An O atom (bonded to 1 In and 2 Zn; 3.32 Å from the defect) at interstitial H (charge -1; as H on metal; nearest metals In at 1.7 Å, Zn at 3.2 Å, Ga at 3.4 Å, Ga at 3.7 Å and Zn at 3.8 Å) in a-InGaZnO₄ at a low density of 4.75 g/cm³ was studied in DFT-r2SCAN (remark: such values missed their lab check; a learned potential made the glass; usually not the lowest form at this charge), where its ¹⁷O quadrupolar coupling constant C_Q equals 4.31 MHz and its electric field gradient asymmetry parameter equals 0.38.